Simulation summary

BiSb3S3Te3, 2D slab, +6% biaxial strain in its plane
functional: GGA-PBE
remark: doubtful
ionization potential: 5.17 eV

boron nitride, 2D slab
functional: r²SCAN
ionization potential: 6.04 eV

PtPdSe2S2, sheet
functional: HSE
ionization potential: 6.14 eV

lead chloride, 2D slab
functional: revPBE
ionization potential: 7.23 eV

Bi2Te2Se, 2D slab
functional: PBE+rVV10L
ionization potential: 5.46 eV

CdPb5O6, 2D slab, +0.5% uniaxial strain in its plane, at right angles to a shortest lattice vector
functional: HSE06@PBE
remark: doubtful
ionization potential: 5.36 eV

As2S3, sheet, +1% uniaxial strain in its plane, at right angles to a shortest lattice vector
functional: PBEsol+D3
ionization potential: 5.54 eV

BiSbTe3, 2D slab
functional: PBE+D3(BJ)
ionization potential: 5.09 eV

tungsten ditelluride, 2D slab
functional: r²SCAN
ionization potential: 4.86 eV

PtSeTe, 2D slab
functional: DFT-LDA
remark: doubtful
ionization potential: 5.81 eV

GeBiSbTe4, 2D slab, +2% biaxial strain in its plane
functional: DFT-LDA
remark: doubtful: the k-points may have missed a band edge, or a crossing of bands
ionization potential: 5.60 eV

GeCrTe3, 2D slab
functional: revPBE
ionization potential: 5.03 eV

MoSSe, 2D slab
functional: GGA-PBE
remark: doubtful
ionization potential: 5.70 eV

ordered Ge0.5Sn0.5Se2, 2D slab, on the lattice of ZrSnSe4
functional: HSE
ionization potential: 6.35 eV

ordered TiS1.5Se0.5, 2D slab, +1% uniaxial strain along a shortest lattice vector
functional: DFT-LDA
ionization potential: 6.42 eV

bismuth sulfide, 2D slab, on the lattice of Bi2Se3
functional: r²SCAN
ionization potential: 6.07 eV